the gas-phase addition Mo((CH3)3CN)2(N(CH3)2)2 + SiH4 → Mo((CH3)3CNH)((CH3)3CN)(N(CH3)2)2(SiH3) by ωB97X-D3(BJ) -> H–Si distance in the product (broken bond) 2.43 Å, Mayer bond order between the formerly bonded H and Si atoms in the product 0.00, r(Mo–Si) for the bond formed in the product 2.51 Å, MBO(Mo–Si) for the new bond in the product 0.93, r(H–N) for the bond formed in the product 1.01 Å, MBO(H–N) for the new bond in the product 0.94